DFT results

crystal	space group	system	theory	result
Hf6InN	R-3	-	DFT (PBEsol)	D(E) averaged from about 0.4 eV below to about 0.4 eV above EF 0.816 states/eV per atom
(110) tetragonal NbPd3Zn2 surface	P4/mmm	8.0 Å slab	PET-OMAD-S (machine-learned potential)	surface formation energy 1.8 J/m^2